First-principles data

[r2SCAN] La2Pd3Ag6 (space group P-62m): average Bader volume of La = 22.8 Å^3, average Bader volume of Pd = 23.0 Å^3, average Bader volume of Ag = 19.4 Å^3
[r2SCAN] La-Co-Al compound LaCo2Al (space group No. 194): average Bader volume of La = 25.8 Å^3, average Bader volume of Co = 20.7 Å^3, average Bader volume of Al = 12.0 Å^3
[r2SCAN] Rh-Pt-Zn compound Rh3Pt3Zn2 (space group No. 47): average Bader volume of Rh = 14.6 Å^3, average Bader volume of Pt = 16.7 Å^3, average Bader volume of Zn = 9.9 Å^3
[r2SCAN] Pb2P2O7 (space group P-1): average Bader volume of Pb = 21.4 Å^3, average Bader volume of P = 2.9 Å^3, average Bader volume of O = 15.3 Å^3
[r2SCAN] Cs2NaAlH6 (space group R-3m): average Bader volume of Cs = 35.3 Å^3, average Bader volume of Na = 9.6 Å^3, average Bader volume of Al = 4.8 Å^3, average Bader volume of H = 12.9 Å^3
[r2SCAN+rVV10] Sr-Ca-Zn-Bi compound SrCaZn2Bi4 (space group No. 107): average Bader volume of Sr = 20.5 Å^3, average Bader volume of Ca = 15.4 Å^3, average Bader volume of Zn = 18.6 Å^3, average Bader volume of Bi = 38.1 Å^3
[r2SCAN+rVV10] Sr-Pt-Bi compound Sr2Pt2Bi (space group No. 15): average Bader volume of Sr = 18.8 Å^3, average Bader volume of Pt = 28.6 Å^3, average Bader volume of Bi = 31.9 Å^3
[r2SCAN+rVV10] CaY3As4 (calcium yttrium arsenide) (space group No. 13): average Bader volume of Ca = 13.7 Å^3, average Bader volume of Y = 15.6 Å^3, average Bader volume of As = 34.6 Å^3
[r2SCAN] TlPtF6 (space group R-3): average Bader volume of Tl = 23.3 Å^3, average Bader volume of Pt = 12.4 Å^3, average Bader volume of F = 14.8 Å^3
[r2SCAN] V-Mo-Rh compound V2MoRh (space group No. 123): average Bader volume of V = 10.2 Å^3, average Bader volume of Mo = 16.9 Å^3, average Bader volume of Rh = 18.6 Å^3
[r2SCAN] CsOsTaO6 (cesium osmium tantalum oxide) (space group No. 74): average Bader volume of Cs = 35.8 Å^3, average Bader volume of Os = 9.9 Å^3, average Bader volume of Ta = 9.0 Å^3, average Bader volume of O = 13.9 Å^3
[r2SCAN] Ti-V-Mn compound TiVMn (space group No. 74): average Bader volume of Ti = 11.6 Å^3, average Bader volume of V = 14.3 Å^3, average Bader volume of Mn = 17.2 Å^3
[r2SCAN+rVV10] C11H16ClN3O6S2 (space group No. 2): average Bader volume of C = 9.0 Å^3, average Bader volume of H = 5.6 Å^3, average Bader volume of O = 16.6 Å^3, average Bader volume of N = 14.8 Å^3, average Bader volume of S = 5.5 Å^3, average Bader volume of Cl = 28.6 Å^3
[r2SCAN] Ba-In-Sn compound BaIn3Sn (space group No. 44): average Bader volume of Ba = 30.8 Å^3, average Bader volume of In = 30.1 Å^3, average Bader volume of Sn = 34.6 Å^3
[r2SCAN] Ta-Rh-Au compound Ta2RhAu (space group No. 47): average Bader volume of Ta = 14.2 Å^3, average Bader volume of Rh = 17.4 Å^3, average Bader volume of Au = 19.5 Å^3
[r2SCAN] HfTiAsP (space group No. 164): average Bader volume of Hf = 13.4 Å^3, average Bader volume of Ti = 10.1 Å^3, average Bader volume of As = 24.5 Å^3, average Bader volume of P = 22.0 Å^3